Fr<sub>2</sub>Te<sub>3</sub> [#9], As incorporated on the Te sublattice (5-fold site), 1 of 18 replaced | HSE06 | total magnetization of the cell: 1 μ_B | maximum local spin moment: 0.272 μ_B
Cs<sub>2</sub>CdGeS<sub>4</sub> [#82] | SCAN+rVV10 (remark: doubtful: it includes the strain energy of another functional's geometry) | formation enthalpy: -1.04 eV/atom
W<sub>2</sub>S<sub>3</sub>Te [#12] | GLLB-SC | hole eff. mass (directional harmonic avg.): 0.861 m_0
SrIn2N2 [P63/mmc], neutral In vacancy, 40-atom cell | LDA | total magnetization of the cell: 1.001 μ_B | maximum local spin moment: 0.223 μ_B